DFT results

formula  space group  case  method  remark  result
bare Ge(100) p(2×2) surface with tilted dimers  -  N atom (bonded to 2 N) of intact adsorbed benzotriazole, adsorption density 0.78 nm⁻²  r2SCAN on r2SCAN+rVV10 geometries  -  Q_Bader of N (ground state) -0.03 e
hexagonal La2O3(0001) hydroxylated to 10.0 OH groups/nm²  -  N atom (in C6H18N3Ta; bonded to 2 C and Ta; N-C 1.44 Å, N-Ta 2.08 Å; one of 2 alike) of the adsorbed product of the step O-H* + O-Ta(NMe2)4* → (O)2Ta(NMe2)3* + HNMe2 (earlier: Ta(NMe2)5 binds at O-H and loses NMe2 as HNMe2), adsorption density 0.83 nm⁻²  r2SCAN on r2SCAN+rVV10 geometries  one of several forms of this termination; the surface is metastable, as it has a lower form; the product may have lower forms  Q_Bader of N (ground state) -1.26 e; peak-to-peak variation of the initial-state nitrogen 1s shift among like atoms 0.07 eV
hydroxylated monoclinic ZrO2(-111), with 4.5 bridging OH per nm²  -  N atom (in C4H12N2Zr; bonded to 2 C and Zr; accepting an H bond from O) of the adsorbed product of the step O-H* + O-Zr(NMe2)3* → (O)2Zr(NMe2)2* + HNMe2 (earlier: Zr(NMe2)4 binds at O-H and loses NMe2 as HNMe2), coverage 0.75 per nm²  r2SCAN on r2SCAN+rVV10 geometries  the product may have lower forms  Q_Bader of N (ground state) -1.31 e; N Bader charge (core-hole state, incl. hole charge) -1.21 e; Bader electrons gained by the adsorbate upon core-hole creation (overestimates the charge transfer) 0.24
clean β-Si3N4(0001) slab  -  surface N atom (bonded to 2 Si, and to Zr of the adsorbate; 0.3 Å below the adsorbate-free surface's top heavy atom; one of 3 alike) beside intact adsorbed ZrCp(NMe2)3, adsorption density 0.67 nm⁻²  r2SCAN on r2SCAN+rVV10 geometries  the surface is metastable, as it has a lower form; partly dissociated, with a bond stretched by over 18%  Q_Bader of N (ground state) -2.14 e; N Bader charge (core-hole state, incl. hole charge) -1.64 e; peak-to-peak variation of the initial-state nitrogen 1s shift among like atoms 0.21 eV
adsorbate-free Cu(111)  -  N atom (bonded to 3 C and Al) of intact adsorbed AlH3(NMe3), adsorption density 1.14 nm⁻²  r2SCAN on r2SCAN+rVV10 geometries  at best metastable, as a reacted form is lower  Q_Bader of N (ground state) -1.28 e
wurtzite GaN  P63mc  Sc on Ga's site next to interstitial H, charge -1  r2SCAN  -  atoms-in-molecules (AIM) charge of one nitrogen atom 2.0 Å from the defect's center -1.65 e; average Bader charge of 2 N atoms 2.1 Å from the defect center -1.67 e; average Bader charge of 2 Ga atoms 2.3 Å from the defect center 1.63 e; average Bader charge of 2 Ga atoms 2.8 Å from the defect center 1.61 e; average Bader charge of 3 N atoms 3.0 Å from the defect center -1.60 e; atoms-in-molecules (AIM) charge of one nitrogen atom 3.1 Å from the defect's center -1.68 e
(2×2)-O_fcc/Ir(111) at θ_O = 0.25  -  N atom (in C2H7NSi; bonded to 2 C and Si, and to Ir of the surface) of reacted SiH3(NMe2) (split into C2H7NSi (on Ir and O), H (on Ir) and OH (with O from the slab, with no bond to the surface)), adsorption density 0.98 nm⁻²  r2SCAN on r2SCAN+rVV10 geometries  other products may be lower  Q_Bader of N (ground state) -1.37 e; N Bader charge (core-hole state, incl. hole charge) -1.27 e; Bader electrons gained by the adsorbate upon core-hole creation (overestimates the charge transfer) 0.63
h-BN  P6_3/mmc  defect pair of a H interstitial defect and a Si-for-B substitution, at the measured lattice, charge 0, atom: N with 2 B at 1.43 Å and 1 Si at 1.68 Å, 1.7 Å from the defect  r2SCAN  -  QTAIM atomic charge of N in the ground state -2.26 e; Bader charge difference Δq of N (defective minus pristine crystal) -0.04 e
monoclinic HfO2(-111) fluorinated to 18.3 F atoms/nm²  -  N atom (bonded to 3 H, and to Hf of the surface; donating an H bond to F) of intact adsorbed NH3, adsorption density 0.76 nm⁻²  r2SCAN on r2SCAN+rVV10 geometries  the surface is metastable, as it has a lower form; a bond of the surface opens  Q_Bader of N (ground state) -1.29 e; N Bader charge (core-hole state, incl. hole charge) -1.32 e; Bader electrons gained by the adsorbate upon core-hole creation (overestimates the charge transfer) 0.18
clean TiN(100)  -  N atom (in C9H17N2Zr; bonded to 2 C and Zr, and to Ti of the surface; one of 2 alike) of the adsorbed product of the step ZrCp(NMe2)3 → Zr(C5H5)(NMe2)2* + NMe2*, adsorption density 0.86 nm⁻²  r2SCAN on r2SCAN+rVV10 geometries  the program warned about the relaxation's electronic state; the product may have lower forms  Q_Bader of N (ground state) -1.32 e; N Bader charge (core-hole state, incl. hole charge) -1.23 e; Bader electrons gained by the adsorbate upon core-hole creation (overestimates the charge transfer) 0.71
hydroxylated α-Al2O3(0001), with 15.3 bridging OH per nm²  -  N atom (bonded to 2 C and Ta; accepting an H bond from O; one of 3 alike) of intact adsorbed Ta(NtBu)(NMe2)3, coverage 0.73 per nm²  r2SCAN on r2SCAN+rVV10 geometries  -  Q_Bader of N (ground state) -1.27 e; N Bader charge (core-hole state, incl. hole charge) -1.20 e; Bader electrons gained by the adsorbate upon core-hole creation (overestimates the charge transfer) 0.11; peak-to-peak variation of the initial-state nitrogen 1s shift among like atoms 0.29 eV
adsorbate-free W(110)  -  N atom (in C2H6N; bonded to 2 C, and to 2 W of the surface) of the adsorbed product of the step Ta(NMe2)5 → Ta(NMe2)4* + NMe2*, adsorption density 0.88 nm⁻²  r2SCAN on r2SCAN+rVV10 geometries  the product may have lower forms  Q_Bader of N (ground state) -1.26 e; N Bader charge (core-hole state, incl. hole charge) -1.21 e; Bader electrons gained by the adsorbate upon core-hole creation (overestimates the charge transfer) 0.61